{"compound": "Sb in Si(001) exposed to H at Δμ_H = −0.35 eV", "method": "VASP (PBE)", "γ [J/m^2]": 0.613, "clearing chemical potential [eV]": -0.947, "avg. surface stress [N/m]": 0.485, "phase-boundary distance [eV]": 0.23, "energy of segregation [eV]": -1.38}